Calculated properties

Q: What does r2SCAN meta-GGA give for the (0001) surface of Li3As (P63/mmc) (11.7 Å film)?
A: The ionisation energy is 3.1 eV.

Task: estimate the r2SCAN+rVV10 result for a (001)-oriented surface of ScVO₃ (Pnma, #62) (t_film = 7.5 Å).
Answer: ionisation energy 4.2 eV